Computed values

optB86b-vdW on r2SCAN geometries run on hexagonal C1 W1 (P-6m2, no. 187), Ag substituting for W, chemical-potential range limited by precipitation of the pure elements or by vacancies forming spontaneously, without other compounds as competing phases (remark: not checked against measurements) finished: solution energy of Ag under W-rich conditions, relative to bulk Ag = 5.67 eV, solution energy of Ag under C-rich conditions, relative to bulk Ag = 5.18 eV
RPBE on r2SCAN geometries run on cubic Al1 Ni1 (Pm-3m, no. 221), Hf substituting for Al (remark: not checked against measurements) finished: defect formation energy of dissolved Hf, chemical potentials fixed by bulk Hf and bulk Al = 0.77 eV